Relaxed structures from a DFT study of a free-standing 0.65 nm thick (11-20) film of MoP (P-6m2); 4 atomic layers, with 5.6 Cl atoms/nm² adsorbed in an ordered layer on the top face

They can include metastable forms, forms that only their symmetry keeps from distorting, and reference structures, such as a clean host or a free molecule. Many lattices were held, and may come from another functional.

A film (1 Cl, 4 Mo and 4 P atoms), relaxed in PBEsol:
9
Lattice="3.1801 0 0 0 5.6048 0 0 0 19.9" pbc="T T F"
P 1.606 4.556 7.436
Mo 0.014 2.776 7.891
P 1.604 1.594 9.182
Mo 0.015 5.341 9.197
Mo 0.015 2.584 10.777
P 1.605 4.424 10.783
Mo 0.015 5.547 12.151
P 1.604 1.732 12.477
Cl 1.607 3.266 14.029

A film (1 Cl, 4 Mo and 4 P atoms), relaxed in PBEsol:
9
Lattice="3.1801 0 0 0 5.6048 0 0 0 19.9" pbc="T T F"
P 1.458 4.435 7.428
Mo 3.048 2.653 7.798
P 1.458 1.518 9.119
Mo 3.048 5.267 9.151
Mo 3.048 2.481 10.699
P 1.458 4.334 10.709
Mo 3.048 5.402 12.223
P 1.458 1.662 12.403
Cl 1.458 4.536 13.861

A film (1 Cl, 4 Mo and 4 P atoms), relaxed in r2SCAN:
9
Lattice="3.1801 0 0 0 5.6048 0 0 0 19.9" pbc="T T F"
P 1.458 4.444 7.394
Mo 3.048 2.646 7.749
P 1.458 1.527 9.091
Mo 3.048 5.266 9.146
Mo 3.048 2.48 10.692
P 1.458 4.34 10.72
Mo 3.048 5.393 12.255
P 1.458 1.653 12.403
Cl 1.458 4.538 13.94

A film (1 Cl, 4 Mo and 4 P atoms, net moment 1.1 μB), relaxed in r2SCAN:
9
Lattice="3.1801 0 0 0 5.6048 0 0 0 19.9" pbc="T T F"
P 1.458 4.457 7.373
Mo 3.048 2.66 7.747
P 1.458 1.51 9.105
Mo 3.048 5.277 9.142
Mo 3.048 2.46 10.7
P 1.458 4.325 10.721
Mo 3.048 5.393 12.246
P 1.458 1.664 12.419
Cl 1.458 4.542 13.937

A film (1 Cl, 4 Mo and 4 P atoms), relaxed in PBEsol:
9
Lattice="3.1801 0 0 0 5.6048 0 0 0 19.9" pbc="T T F"
P 1.605 4.744 7.414
Mo 0.015 2.962 7.807
P 1.605 1.817 9.13
Mo 0.015 5.568 9.142
Mo 0.015 2.806 10.693
P 1.605 4.67 10.733
Mo 0.015 0.056 12.218
P 1.605 1.854 12.328
Cl 0.015 4.542 14.173

A film (1 Cl, 4 Mo and 4 P atoms), relaxed in r2SCAN:
9
Lattice="3.1801 0 0 0 5.6048 0 0 0 19.9" pbc="T T F"
P 1.605 4.75 7.391
Mo 0.015 2.949 7.75
P 1.605 1.83 9.099
Mo 0.015 5.572 9.137
Mo 0.015 2.802 10.682
P 1.605 4.675 10.746
Mo 0.015 0.04 12.253
P 1.605 1.843 12.34
Cl 0.015 4.558 14.241
